Calculated properties

We ran DFT-HSE06 on the neutral point defect Rb_{Ag} in rhombohedral RbAgF2 in R-3m, #166 (supercell size: 28 atoms) and found that its calculated largest eigenvalue gap in the neighborhood of the Fermi level is 4.374 eV and its calculated E_LUMO − E_HOMO is 4.374 eV.